1. Cu₄YCaSi₄ [P4/mmm]: DFT (r2SCAN) interband ε2 averaged over 800–2500 nm 21
2. NpBi₂Tl₃Te₆ [C2/m]: r²SCAN+rVV10 unsigned on-site spin magnetic moment (Np, w/ SOC) 3.68 Bohr magnetons
3. PtIrMgSc [P4mm]: DFT (r2SCAN) modulus of rigidity 73.5 GPa, Young's modulus 190 GPa, Poisson's ratio 0.30, density 11.8 g/cc, bulk modulus (K) 155 GPa, universal anisotropy index (5G_V/GR + KV/KR − 6) 0.26
4. AuTi₄GeN₂ [P6̄m2]: DFT (r2SCAN) Im ε_inter at ħω = 3 eV 12, Im ε_inter at ħω = 5 eV 9.1